Relaxed structures from a DFT study of these cases:
- tetrakis(dimethylamido)hafnium adsorbed on a full inhibitor layer of bis(dimethylamino)dimethylsilane (bound by SiMe2(NMe2)2 → SiC4H12N* + C2H6N*; 1.3 per nm²) on bare cubic TaN(100), distorted
- the reaction Hf(NMe2)4 → C8H23HfN4* + H* (by C-H scission, on the surface's metal atoms; Hf(NMe2)4 = tetrakis(dimethylamido)hafnium) at a full inhibitor layer of bis(dimethylamino)dimethylsilane (bound by SiMe2(NMe2)2 → SiC4H12N* + C2H6N*; 1.3 per nm²) on bare cubic TaN(100), distorted
- the reaction [C4H12NSi]* + Hf(NMe2)4 → NMe2* + [C4H12NSi]Hf(NMe2)3* (Hf(NMe2)4 = tetrakis(dimethylamido)hafnium) at a full inhibitor layer of bis(dimethylamino)dimethylsilane (bound by SiMe2(NMe2)2 → SiC4H12N* + C2H6N*; 1.3 per nm²) on bare cubic TaN(100), distorted
- tetrakis(dimethylamido)hafnium adsorbed on a full inhibitor layer of bis(dimethylamino)dimethylsilane (bound by SiMe2(NMe2)2 → SiC4H12N* + C2H6N*; 1.3 per nm²), less one molecule per cell, on bare cubic TaN(100), distorted
- the reaction Hf(NMe2)4 → C8H23HfN4* + H* (by C-H scission, on the surface's metal atoms; Hf(NMe2)4 = tetrakis(dimethylamido)hafnium) at a full inhibitor layer of bis(dimethylamino)dimethylsilane (bound by SiMe2(NMe2)2 → SiC4H12N* + C2H6N*; 1.3 per nm²), less one molecule per cell, on bare cubic TaN(100), distorted

They can include metastable forms and reference structures, such as a clean host or a free molecule. Learned potentials proposed many of the starting structures, and made any amorphous part.

A slab (C20H60HfN56Si2Ta48, net moment 0.8 μB), relaxed in r2SCAN+rVV10 with the first 32 atoms held:
187
Lattice="12.4087 0 0 0 12.4087 0 0 0 27.5" pbc="T T F"
N 0 0 6
N 3.102 0 6
N 6.204 0 6
N 9.306 0 6
Ta 1.551 1.551 6
Ta 4.653 1.551 6
Ta 7.755 1.551 6
Ta 10.858 1.551 6
N 0 3.102 6
N 3.102 3.102 6
N 6.204 3.102 6
N 9.306 3.102 6
Ta 1.551 4.653 6
Ta 4.653 4.653 6
Ta 7.755 4.653 6
Ta 10.858 4.653 6
N 0 6.204 6
N 3.102 6.204 6
N 6.204 6.204 6
N 9.306 6.204 6
Ta 1.551 7.755 6
Ta 4.653 7.755 6
Ta 7.755 7.755 6
Ta 10.858 7.755 6
N 0 9.306 6
N 3.102 9.306 6
N 6.204 9.306 6
N 9.306 9.306 6
Ta 1.551 10.858 6
Ta 4.653 10.858 6
Ta 7.755 10.858 6
Ta 10.858 10.858 6
Ta 9.182 0.002 8.137
Ta 2.928 0.064 8.139
N 4.682 1.371 8.12
N 10.86 1.404 8.141
N 7.768 1.726 8.102
N 1.519 1.759 8.124
Ta 3.263 3.059 8.138
Ta 9.462 3.108 8.11
N 1.547 4.453 8.089
N 4.579 4.796 8.098
N 10.852 4.838 8.117
Ta 2.888 6.19 8.137
Ta 9.141 6.202 8.104
N 4.584 7.604 8.129
N 10.837 7.612 8.149
N 7.749 7.924 8.129
Ta 9.468 9.336 8.121
N 1.596 10.723 8.077
N 7.759 10.704 8.071
N 4.648 11.096 8.105
Ta 0.158 0.016 8.215
N 7.743 4.491 8.185
Ta 0.128 6.238 8.213
Ta 6.248 6.176 8.227
N 1.617 7.942 8.155
Ta 6.077 9.345 8.243
Ta 3.284 9.373 8.168
N 10.886 11.026 8.152
Ta 6.051 3.121 8.251
Ta 12.245 3.087 8.32
Ta 12.343 9.309 8.252
Ta 6.361 12.396 8.286
Ta 7.668 1.466 10.19
Ta 1.447 1.565 10.203
Ta 4.754 1.586 10.208
Ta 10.927 4.57 10.217
Ta 1.484 4.689 10.177
Ta 7.633 4.719 10.243
Ta 7.631 7.637 10.242
Ta 4.767 7.665 10.218
Ta 4.714 10.78 10.205
Ta 10.981 10.75 10.233
N 3.09 0.017 10.328
N 9.249 3.144 10.322
Ta 4.746 4.695 10.326
N 3.053 6.241 10.339
N 9.303 6.194 10.292
Ta 1.418 7.901 10.25
N 9.28 9.295 10.309
Ta 1.498 10.817 10.294
N 9.342 12.404 10.328
N 3.129 3.122 10.364
Ta 10.95 7.852 10.429
N 3.148 9.252 10.423
Ta 7.695 10.907 10.372
N 12.369 0.008 10.479
Ta 10.927 1.67 10.516
N 12.392 6.216 10.517
N 6.266 3.089 10.634
N 6.234 9.273 10.585
N 6.103 12.4 10.634
N 0.108 3.172 10.71
N 6.263 6.23 11.281
N 0.052 9.368 11.274
H 7.828 10.989 12.164
N 10.736 1.744 12.549
H 8.406 7.428 12.499
N 10.55 7.59 12.516
H 8.938 0.618 12.609
H 10.385 5.452 12.636
N 4.541 4.705 12.721
N 1.67 10.983 12.667
H 3.779 11.143 12.74
H 2.247 0.596 12.811
H 3.102 6.261 12.823
H 9.055 9.056 12.759
H 0.481 0.322 12.859
H 2.433 4.621 12.856
Si 5.952 5.834 12.94
H 3.156 9.489 12.919
Si 0.285 9.81 12.941
H 3.858 2.733 12.984
H 5.624 2.904 13.015
H 11.984 6.13 13.002
C 9.258 8.009 12.975
H 10.939 11.601 13.014
H 0.066 2.812 13.071
C 10.915 6.326 13.103
C 9.483 1.37 13.185
H 7.693 4.046 13.177
C 3.26 5.255 13.206
C 2.977 10.53 13.18
C 1.447 12.347 13.182
H 8.834 2.25 13.338
C 4.688 3.365 13.322
C 11.518 2.511 13.499
H 4.874 8.027 13.472
H 1.555 7.789 13.705
C 11.287 10.786 13.661
H 10.988 3.425 13.817
C 7.327 4.887 13.773
H 10.446 10.124 13.862
H 6.175 12.151 13.886
H 4.596 0.54 13.987
H 8.172 5.552 13.965
C 5.488 7.291 14
H 9.118 7.838 14.053
C 0.862 8.512 14.144
H 7.057 9.94 14.145
H 9.658 0.936 14.182
H 10.652 6.284 14.171
H 3.231 5.267 14.302
H 6.406 7.794 14.321
H 3.049 10.656 14.266
H 1.492 12.366 14.278
H 11.707 1.926 14.413
H 4.652 3.415 14.417
H -0.001 7.964 14.521
C 5.51 0.292 14.554
H 8.515 10.974 14.575
H 11.581 11.249 14.609
H 6.999 4.484 14.737
H 5.996 1.253 14.798
H 4.953 6.994 14.906
C 7.756 10.271 14.915
H 1.369 8.982 14.99
N 5.205 11.941 15.742
H 3.248 0.306 16.026
N 7.961 9.474 16.018
H 9.989 8.92 16.068
H 3.166 8.042 16.231
H 3.039 9.801 16.428
C 4.214 0.213 16.552
C 9.272 9.536 16.628
H 9.676 10.56 16.645
Hf 6.194 10.428 16.724
H 4.528 1.234 16.828
C 3.406 8.886 16.9
H 5.173 6.892 17.224
N 4.82 8.987 17.152
H 7.888 0.15 17.267
H 4.023 12.077 17.484
H 9.231 9.167 17.654
C 5.336 7.808 17.817
H 2.832 8.73 17.827
H 6.416 7.894 17.982
C 7.694 12.361 18.332
N 6.803 11.23 18.488
H 7.272 0.876 18.758
H 4.862 7.649 18.797
H 8.67 12.19 18.812
H 5.801 10.111 19.939
C 6.484 10.96 19.867
H 6.003 11.823 20.353
H 7.383 10.722 20.457

A slab (C20H60HfN56Si2Ta48), relaxed in r2SCAN+rVV10 with the first 32 atoms held:
187
Lattice="12.4087 0 0 0 12.4087 0 0 0 27.5" pbc="T T F"
N 0 0 6
N 3.102 0 6
N 6.204 0 6
N 9.306 0 6
Ta 1.551 1.551 6
Ta 4.653 1.551 6
Ta 7.755 1.551 6
Ta 10.858 1.551 6
N 0 3.102 6
N 3.102 3.102 6
N 6.204 3.102 6
N 9.306 3.102 6
Ta 1.551 4.653 6
Ta 4.653 4.653 6
Ta 7.755 4.653 6
Ta 10.858 4.653 6
N 0 6.204 6
N 3.102 6.204 6
N 6.204 6.204 6
N 9.306 6.204 6
Ta 1.551 7.755 6
Ta 4.653 7.755 6
Ta 7.755 7.755 6
Ta 10.858 7.755 6
N 0 9.306 6
N 3.102 9.306 6
N 6.204 9.306 6
N 9.306 9.306 6
Ta 1.551 10.858 6
Ta 4.653 10.858 6
Ta 7.755 10.858 6
Ta 10.858 10.858 6
Ta 9.167 0.034 8.129
N 4.59 1.441 8.119
N 10.849 1.363 8.134
N 1.559 1.77 8.086
Ta 9.448 3.071 8.114
Ta 3.265 3.163 8.141
N 1.483 4.443 8.063
N 4.66 4.831 8.083
N 10.843 4.826 8.091
Ta 9.178 6.259 8.124
N 4.596 7.591 8.096
N 10.888 7.605 8.123
N 1.636 7.918 8.103
N 7.735 7.949 8.106
Ta 3.307 9.348 8.146
Ta 9.453 9.293 8.124
N 1.596 10.7 8.108
N 10.863 11.008 8.112
Ta 0.16 0.008 8.214
Ta 2.908 0.034 8.173
N 7.743 1.715 8.159
Ta 6.055 3.12 8.23
N 7.779 4.522 8.153
Ta 2.933 6.145 8.156
Ta 0.16 6.226 8.21
Ta 6.285 6.199 8.228
Ta 6.054 9.357 8.174
N 7.773 10.733 8.192
N 4.601 11.066 8.162
Ta 6.281 0.005 8.277
Ta 12.222 3.058 8.26
Ta 12.35 9.295 8.257
Ta 1.58 4.679 10.139
Ta 1.478 1.479 10.178
Ta 10.957 4.523 10.173
Ta 7.675 4.776 10.234
Ta 4.78 7.675 10.185
Ta 7.666 7.69 10.196
Ta 1.428 7.845 10.222
Ta 10.938 10.716 10.213
N 9.308 -0.001 10.346
Ta 7.614 1.44 10.28
Ta 4.791 1.5 10.257
N 3.17 3.109 10.328
N 9.266 3.119 10.309
Ta 4.8 4.749 10.299
Ta 10.974 7.761 10.348
N 3.162 9.303 10.309
N 9.27 9.295 10.331
Ta 4.788 11.064 10.29
Ta 10.954 1.671 10.449
N 9.336 6.199 10.37
N 3.086 6.265 10.391
N 6.181 9.347 10.443
Ta 1.409 10.699 10.371
N 3.057 12.402 10.435
N 0.175 3.145 10.549
N 6.275 3.125 10.51
N 0.009 6.149 10.454
Ta 7.585 11.018 10.454
N 12.357 12.374 10.47
N 12.271 9.285 11.187
N 6.325 6.326 11.281
N 6.083 0.152 11.406
H 2.429 7.642 12.33
H 7.801 8.679 12.305
N 10.957 1.923 12.487
H 9.953 10.65 12.46
N 4.708 4.656 12.637
N 11.193 7.483 12.649
N 1.391 10.549 12.649
H 8.861 1.774 12.667
H 4.649 2.564 12.672
H 12.294 5.657 12.708
N 7.817 10.783 12.711
H 0.607 2.224 12.842
H 2.718 3.998 12.788
H 2.934 5.759 12.822
H 3.281 9.643 12.767
H 1.157 0.23 12.866
H 3.267 0.977 12.934
H 6.258 3.239 12.9
H 10.551 5.492 12.92
Si 5.871 6.013 12.918
H 9.13 7.227 12.908
Si 0.224 8.927 12.889
H 6.316 9.355 12.945
H 9.704 8.89 13.002
C 7.396 9.417 13.014
H 12.069 11.742 12.95
C 5.207 3.375 13.139
C 1.642 7.715 13.095
C 9.184 11.084 13.131
H 3.293 11.362 13.113
H 9.362 12.157 13.134
C 9.734 2.194 13.182
C 3.344 4.818 13.159
C 11.423 6.128 13.153
H 4.385 8.033 13.202
C 2.72 10.442 13.244
C 0.714 11.713 13.232
C 12.048 2.351 13.332
H 9.543 3.281 13.282
H 1.293 6.712 13.307
C 9.937 7.875 13.268
H 11.968 3.42 13.601
H 7.92 4.733 13.656
C 4.968 7.364 13.835
Hf 6.381 12.21 13.865
C 3.359 1.146 14.011
H 2.189 8.059 13.975
H 7.721 9.083 13.999
C 7.23 5.469 14.075
H 9.404 10.679 14.124
H 9.753 1.767 14.188
H 3.096 2.197 14.212
H 5.043 3.305 14.217
H 11.531 6.125 14.249
H 12.063 1.786 14.278
H 3.33 4.784 14.257
H 2.651 10.239 14.317
H 0.789 11.715 14.326
H 7.815 6.346 14.364
H 9.965 7.791 14.365
H 5.68 7.98 14.381
H 2.593 0.545 14.517
N 4.672 0.82 14.503
H 4.284 6.926 14.567
C 12.113 9.342 14.661
H 6.774 2.751 14.832
H 11.283 10.039 14.77
H 6.804 5.051 14.993
N 7.685 0.87 15.054
H 11.839 8.418 15.175
H 0.558 9.77 15.193
N 5.971 10.717 15.276
C 7.513 2.255 15.446
H 8.453 2.816 15.367
H 3.926 11.138 15.525
H 7.957 10.035 15.629
H 8.904 11.679 15.736
H 4.37 9.453 15.849
C 4.669 1.154 15.926
C 4.699 10.501 15.941
C 8.637 0.292 15.983
H 9.573 0.872 16.001
H 6.7 8.87 16.04
C 6.947 9.946 16.023
H 4.615 2.244 16.077
H 3.791 0.726 16.429
H 5.558 0.781 16.434
H 7.189 2.334 16.496
H 8.242 0.296 17.012
H 4.773 10.712 17.02
H 6.98 10.272 17.075

A slab (C14H42HfN54SiTa48), relaxed in r2SCAN+rVV10 with the first 32 atoms held:
160
Lattice="12.4087 0 0 0 12.4087 0 0 0 25" pbc="T T F"
N 0 0 6
N 3.102 0 6
N 6.204 0 6
N 9.306 0 6
Ta 1.551 1.551 6
Ta 4.653 1.551 6
Ta 7.755 1.551 6
Ta 10.858 1.551 6
N 0 3.102 6
N 3.102 3.102 6
N 6.204 3.102 6
N 9.306 3.102 6
Ta 1.551 4.653 6
Ta 4.653 4.653 6
Ta 7.755 4.653 6
Ta 10.858 4.653 6
N 0 6.204 6
N 3.102 6.204 6
N 6.204 6.204 6
N 9.306 6.204 6
Ta 1.551 7.755 6
Ta 4.653 7.755 6
Ta 7.755 7.755 6
Ta 10.858 7.755 6
N 0 9.306 6
N 3.102 9.306 6
N 6.204 9.306 6
N 9.306 9.306 6
Ta 1.551 10.858 6
Ta 4.653 10.858 6
Ta 7.755 10.858 6
Ta 10.858 10.858 6
Ta 9.186 0.045 8.119
N 4.614 1.401 8.095
N 7.745 1.738 8.109
N 1.537 1.755 8.098
Ta 9.453 3.098 8.102
N 1.536 4.44 8.11
N 7.752 4.536 8.122
N 4.64 4.83 8.1
N 10.85 4.824 8.119
Ta 2.929 6.146 8.127
Ta 9.155 6.247 8.139
N 4.6 7.584 8.085
N 10.897 7.578 8.149
N 1.633 7.911 8.11
N 7.715 7.914 8.143
Ta 9.428 9.236 8.121
N 1.608 10.687 8.086
N 7.8 10.695 8.138
N 10.842 10.98 8.134
N 4.592 11.079 8.094
Ta 2.893 0.036 8.162
Ta 6.291 0.001 8.206
N 10.864 1.395 8.166
Ta 3.284 3.126 8.156
Ta 6.049 3.143 8.239
Ta 0.153 6.2 8.227
Ta 3.317 9.341 8.152
Ta 6.066 9.315 8.178
Ta 12.366 9.298 8.236
Ta 0.151 12.403 8.21
Ta 12.248 3.073 8.324
Ta 6.287 6.214 8.307
Ta 7.64 1.409 10.204
Ta 1.481 1.527 10.197
Ta 4.784 1.452 10.204
Ta 10.96 4.575 10.207
Ta 1.467 4.703 10.21
Ta 4.723 7.682 10.203
Ta 1.413 7.807 10.216
Ta 10.965 7.839 10.237
Ta 10.963 10.734 10.218
Ta 4.781 10.971 10.198
Ta 7.616 10.971 10.231
N 3.132 3.083 10.323
N 9.275 3.106 10.267
Ta 7.685 4.736 10.341
N 9.354 6.238 10.341
N 3.155 9.297 10.317
N 9.284 9.305 10.344
Ta 1.464 10.762 10.287
Ta 4.759 4.69 10.36
N 3.059 6.245 10.37
Ta 7.645 7.677 10.402
N 3.075 12.386 10.389
N 9.308 12.386 10.353
Ta 10.961 1.652 10.523
N 6.245 3.056 10.501
N 6.207 9.33 10.478
N 12.361 12.386 10.482
N 12.361 6.206 10.648
N 0.133 3.146 10.69
N 6.197 0.003 10.976
N 6.021 6.337 11.151
N 12.283 9.269 11.288
N 10.935 1.66 12.593
H 8.495 2.423 12.646
H 10.139 4.092 12.615
N 8.075 4.484 12.622
H 5.001 2.453 12.732
N 4.645 4.549 12.659
H 9.712 5.822 12.661
H 2.165 7.557 12.671
N 7.648 7.797 12.713
N 1.672 10.771 12.681
H 9.64 12.404 12.739
H 9.765 7.657 12.84
H 3.417 9.571 12.775
H 1.926 0.441 12.898
H 2.613 5.179 12.854
Si 0.479 9.423 12.892
H 6.838 9.765 12.943
H 3.693 11.319 12.909
H 0.24 12.316 12.896
H 6.796 2.824 12.962
H 12.264 3.246 13.004
C 9.44 4.839 13.023
H 3.807 6.465 12.982
H 5.644 8.48 12.991
H 3.336 2.936 13.06
C 7.819 3.132 13.142
Hf 6.52 5.833 13.059
C 4.386 3.219 13.215
C 3.62 5.416 13.241
H 9.108 9.248 13.179
C 3.027 10.496 13.195
C 1.239 12.064 13.241
C 8.926 8.174 13.314
C 6.671 8.735 13.292
C 10.192 0.689 13.376
C 1.396 7.874 13.386
C 11.728 2.448 13.516
H 0.685 7.048 13.472
H 10.866 0.113 14.027
H 0.062 1.83 14.047
H 10.938 10.513 14.035
H 9.475 1.172 14.059
H 9.558 4.801 14.115
H 8.03 3.083 14.219
H 11.097 2.894 14.303
H 4.593 3.187 14.296
H 3.594 5.325 14.333
H 1.905 7.995 14.348
C 11.719 9.8 14.293
H 3.027 10.432 14.292
H 1.268 12.05 14.338
H 8.95 7.957 14.393
H 6.726 8.72 14.386
H 11.235 8.872 14.608
N 6.087 6.208 15.05
H 4.499 7.581 15.057
H 12.265 10.192 15.156
H 7.696 4.904 15.458
C 5.139 7.036 15.755
C 6.957 5.522 15.984
H 4.484 6.442 16.412
H 5.642 7.779 16.394
H 7.522 6.224 16.618
H 6.401 4.85 16.657

A slab (C14H42HfN54SiTa48), relaxed in r2SCAN+rVV10 with the first 32 atoms held:
160
Lattice="12.4087 0 0 0 12.4087 0 0 0 25" pbc="T T F"
N 0 0 6
N 3.102 0 6
N 6.204 0 6
N 9.306 0 6
Ta 1.551 1.551 6
Ta 4.653 1.551 6
Ta 7.755 1.551 6
Ta 10.858 1.551 6
N 0 3.102 6
N 3.102 3.102 6
N 6.204 3.102 6
N 9.306 3.102 6
Ta 1.551 4.653 6
Ta 4.653 4.653 6
Ta 7.755 4.653 6
Ta 10.858 4.653 6
N 0 6.204 6
N 3.102 6.204 6
N 6.204 6.204 6
N 9.306 6.204 6
Ta 1.551 7.755 6
Ta 4.653 7.755 6
Ta 7.755 7.755 6
Ta 10.858 7.755 6
N 0 9.306 6
N 3.102 9.306 6
N 6.204 9.306 6
N 9.306 9.306 6
Ta 1.551 10.858 6
Ta 4.653 10.858 6
Ta 7.755 10.858 6
Ta 10.858 10.858 6
Ta 9.188 0.036 8.122
N 4.618 1.398 8.092
N 7.747 1.73 8.107
N 1.532 1.762 8.095
Ta 9.448 3.102 8.103
N 1.531 4.447 8.109
N 7.74 4.516 8.122
N 4.628 4.828 8.102
N 10.849 4.825 8.118
Ta 2.921 6.151 8.125
Ta 9.136 6.22 8.138
N 4.593 7.582 8.082
N 10.867 7.583 8.145
N 1.629 7.918 8.109
N 7.744 7.918 8.145
Ta 9.444 9.275 8.117
N 1.611 10.694 8.087
N 7.792 10.695 8.14
N 10.857 11.002 8.138
N 4.595 11.074 8.094
Ta 0.153 0.003 8.214
Ta 2.898 0.045 8.161
N 10.861 1.4 8.163
Ta 3.278 3.118 8.158
Ta 6.043 3.138 8.237
Ta 0.142 6.207 8.226
Ta 3.316 9.342 8.152
Ta 6.075 9.308 8.181
Ta 12.359 9.308 8.23
Ta 6.293 12.404 8.21
Ta 12.243 3.076 8.326
Ta 6.283 6.209 8.29
Ta 7.637 1.411 10.204
Ta 1.479 1.525 10.195
Ta 4.779 1.453 10.203
Ta 10.951 4.581 10.205
Ta 1.46 4.714 10.208
Ta 4.718 7.682 10.196
Ta 1.408 7.81 10.212
Ta 10.961 7.845 10.233
Ta 10.96 10.745 10.222
Ta 4.779 10.966 10.2
Ta 7.619 10.97 10.235
N 3.129 3.089 10.321
N 9.27 3.107 10.268
Ta 7.678 4.739 10.336
N 9.344 6.244 10.335
N 3.154 9.295 10.319
N 9.284 9.308 10.342
Ta 1.464 10.766 10.288
Ta 4.756 4.691 10.357
N 3.054 6.249 10.366
Ta 7.635 7.681 10.394
N 3.072 12.385 10.39
N 9.308 12.389 10.357
Ta 10.958 1.659 10.524
N 6.239 3.055 10.501
N 6.207 9.332 10.481
N 12.361 12.391 10.489
N 12.353 6.212 10.648
N 0.131 3.153 10.683
N 6.195 0.001 10.967
N 6.023 6.334 11.141
N 12.28 9.272 11.285
N 10.943 1.68 12.594
H 8.444 2.42 12.641
H 10.131 4.059 12.613
N 8.077 4.494 12.62
H 9.738 5.801 12.64
H 4.976 2.461 12.735
N 4.635 4.559 12.656
H 2.144 7.554 12.686
N 7.644 7.796 12.709
N 1.668 10.771 12.683
H 9.613 0.045 12.751
H 2.606 5.2 12.848
H 9.76 7.633 12.833
H 3.406 9.561 12.78
H 1.929 0.44 12.9
Si 0.469 9.428 12.892
H 6.859 9.772 12.948
H 3.692 11.308 12.912
H 0.24 12.321 12.901
H 6.764 2.865 12.986
H 12.297 3.249 12.992
C 9.45 4.826 13.013
H 3.808 6.481 12.973
H 5.649 8.501 12.99
H 3.315 2.956 13.061
C 7.797 3.149 13.147
Hf 6.517 5.835 13.055
C 4.367 3.233 13.217
C 3.615 5.433 13.235
H 9.119 9.23 13.178
C 3.021 10.489 13.199
C 1.24 12.065 13.244
C 8.927 8.158 13.309
C 6.678 8.742 13.292
C 10.19 0.723 13.383
C 1.375 7.876 13.398
C 11.753 2.459 13.51
H 0.658 7.054 13.482
H 10.86 0.127 14.021
H 0.082 1.833 14.038
H 10.925 10.529 14.019
H 9.495 1.22 14.079
H 9.57 4.8 14.106
H 8.026 3.097 14.221
H 11.134 2.916 14.3
H 4.573 3.202 14.297
H 3.588 5.345 14.328
C 11.703 9.816 14.285
H 3.019 10.426 14.296
H 1.271 12.051 14.341
H 8.95 7.938 14.388
H 1.879 7.996 14.363
H 6.734 8.723 14.386
H 11.217 8.892 14.606
N 6.084 6.215 15.044
H 4.488 7.579 15.055
H 12.247 10.215 15.148
H 7.714 4.936 15.447
C 5.137 7.042 15.751
C 6.973 5.549 15.976
H 4.491 6.45 16.418
H 5.64 7.794 16.381
H 7.535 6.264 16.597
H 6.433 4.876 16.66

A slab (C14H42HfN54SiTa48), relaxed in r2SCAN+rVV10 with the first 32 atoms held:
160
Lattice="12.4087 0 0 0 12.4087 0 0 0 25" pbc="T T F"
N 0 0 6
N 3.102 0 6
N 6.204 0 6
N 9.306 0 6
Ta 1.551 1.551 6
Ta 4.653 1.551 6
Ta 7.755 1.551 6
Ta 10.858 1.551 6
N 0 3.102 6
N 3.102 3.102 6
N 6.204 3.102 6
N 9.306 3.102 6
Ta 1.551 4.653 6
Ta 4.653 4.653 6
Ta 7.755 4.653 6
Ta 10.858 4.653 6
N 0 6.204 6
N 3.102 6.204 6
N 6.204 6.204 6
N 9.306 6.204 6
Ta 1.551 7.755 6
Ta 4.653 7.755 6
Ta 7.755 7.755 6
Ta 10.858 7.755 6
N 0 9.306 6
N 3.102 9.306 6
N 6.204 9.306 6
N 9.306 9.306 6
Ta 1.551 10.858 6
Ta 4.653 10.858 6
Ta 7.755 10.858 6
Ta 10.858 10.858 6
Ta 2.872 0.024 8.146
Ta 9.17 0.04 8.104
N 4.564 1.388 8.101
N 10.797 1.503 8.119
N 1.574 1.758 8.097
N 7.754 1.761 8.123
Ta 9.336 3.272 8.132
N 1.509 4.455 8.117
N 7.565 4.597 8.069
N 10.981 4.796 8.131
N 4.714 4.872 8.053
Ta 2.965 6.154 8.126
N 7.779 7.813 8.063
N 1.641 7.922 8.097
Ta 6.058 9.268 8.117
Ta 9.46 9.263 8.118
N 1.589 10.687 8.088
N 7.799 10.683 8.12
N 4.605 11.035 8.082
N 10.843 11.009 8.134
Ta 0.143 0.024 8.189
Ta 6.295 0.012 8.194
Ta 6.004 3.13 8.223
Ta 3.28 3.171 8.162
Ta 9.209 6.08 8.202
Ta 0.178 6.218 8.201
N 4.626 7.583 8.168
N 10.854 7.553 8.159
Ta 3.332 9.28 8.174
Ta 12.357 9.296 8.224
Ta 12.277 3.061 8.384
Ta 6.273 6.29 8.51
Ta 4.775 1.409 10.204
Ta 7.602 1.432 10.214
Ta 1.444 1.54 10.199
Ta 1.448 4.646 10.216
Ta 10.96 4.607 10.242
Ta 1.45 7.798 10.198
Ta 10.994 7.818 10.239
Ta 10.984 10.715 10.218
Ta 4.788 10.985 10.176
Ta 7.636 11.021 10.21
N 9.298 0.011 10.345
N 9.266 3.083 10.343
Ta 4.583 4.511 10.289
N 3.063 6.226 10.288
N 6.24 9.372 10.306
Ta 1.465 10.737 10.298
N 3.066 3.001 10.364
Ta 7.845 4.715 10.355
N 9.414 6.267 10.411
Ta 7.736 7.746 10.363
N 3.183 9.314 10.378
N 9.313 9.321 10.356
N 3.055 12.377 10.36
Ta 10.897 1.643 10.534
N 6.226 3.075 10.464
N 12.344 12.38 10.457
N 12.399 6.2 10.649
N 0.073 3.127 10.749
N 6.19 6.065 10.657
Ta 4.785 7.712 10.657
N 6.21 12.395 11.008
N 12.317 9.241 11.275
H 4.23 6.941 12.222
N 4.437 4.395 12.543
N 7.396 7.908 12.506
H 5.87 9.423 12.519
N 10.841 1.615 12.583
N 7.931 4.752 12.623
H 5.5 2.557 12.706
H 7.197 2.757 12.703
H 2.832 5.773 12.703
C 6.016 8.353 12.688
N 1.619 10.811 12.69
H 9.634 12.292 12.697
H 2.352 4.052 12.759
Hf 6.06 6.049 12.822
H 9.278 6.382 12.811
H 3.396 9.655 12.84
H 1.8 0.496 12.874
H 10.037 4.792 12.87
H 2.3 7.713 12.877
Si 0.458 9.432 12.901
H 3.623 11.414 12.93
H 0.132 12.317 12.898
H 3.762 2.439 12.989
H 8.922 2.934 12.97
H 12.096 3.251 13.022
C 4.651 3.072 13.143
C 3.12 4.791 13.062
C 7.947 3.384 13.173
C 9.146 5.373 13.172
H 9.355 8.294 13.196
H 8.277 9.688 13.229
C 2.976 10.581 13.228
C 1.143 12.098 13.232
C 10.066 0.648 13.344
C 8.325 8.599 13.391
C 11.533 2.469 13.53
H 0.758 7.062 13.46
C 1.411 7.939 13.478
H 5.703 8.207 13.745
H 10.777 10.44 13.843
H 9.241 1.122 13.9
H 10.695 0.159 14.102
H 12.235 1.891 14.153
H 10.826 2.943 14.23
H 4.814 3.151 14.227
H 3.115 4.803 14.16
C 11.591 9.812 14.204
H 7.771 3.377 14.256
H 9.135 5.374 14.27
H 2.961 10.544 14.325
H 1.187 12.101 14.328
H 8.092 8.401 14.446
H 1.762 8.079 14.507
H 11.155 8.87 14.548
H 4.05 7.025 14.707
N 5.891 6.007 14.9
H 12.039 10.3 15.074
C 4.733 6.661 15.481
H 7.612 4.993 15.551
C 6.728 5.486 15.954
H 4.157 5.977 16.125
H 5.019 7.526 16.102
H 6.192 4.752 16.577
H 7.074 6.283 16.632
